At the HSE level, Li₄NF (space group I4₁/a, #88) shows a computed smallest direct gap of 3.626 eV.
According to GGA-PBEsol, a (100) film of ZrO2 (about 8 Å thick) has an ionization potential of 7.34 eV.
At the revTPSS level, a vanadium substitutional on Zr (next to 5 C and 1 N) in TiZrCN (space group P4mm, #99) (25% V doping) shows a density of states within about 0.4 eV of the Fermi level of 0.324 states/eV per atom.
According to GGA-PBEsol, P substituting for Se in Sn2SeO3 (space group R-3m) (1 in 4) has a net spin moment of the cell of 0.997 μB and a largest spin moment on one atom of 0.290 μB.
At the rev-vdW-DF2 level, the neutral Zr vacancy (V_Zr) (site 2 of 2) in ordered Hf₀.₂Zr₀.₈N (space group C2/m, #12) (30-atom supercell, elemental reference states) (remark: doubtful: it includes the strain energy of another functional's geometry) shows a formation energy of 2.94 eV.
According to PBE+D3(BJ), a freestanding sheet of ZrSeTe (space group R3m, #160) (1-layer) has a computed smallest direct gap of 0.635 eV.
At the GGA-PBE level, Hf₅CN₄ (space group I4/m, #87) shows a lattice constant a of 7.226 Å, a lattice constant c of 4.556 Å, a density of 13.41 g/cm³, a mean distance to the nearest neighbour of 2.268 Å and a shortest distance between two atoms of 2.261 Å.
At the GGA-PBEsol level, the (110) surface of TiTaSi4 (space group F222) (4.1 Å film) shows a surface energy of 2.19 J/m2.